DFT results

* c-boron nitride, C<sub>N</sub>-V<sub>B</sub> associate, charge -1, spin 1/2, about Cs symmetry, nucleus: B with 4 N at 1.50 to 1.58 Å, 1.5 Å from the atom with the most spin, mean of 2 alike: HSE06 (remark: in a test radical the isotropic part was over 25% off the all-electron value) isotropic hyperfine parameter a for ¹¹B -14.0 MHz, A<sub>dip</sub>(¹¹B) (A∥ = A<sub>iso</sub> + 2A_dip) 1.89 MHz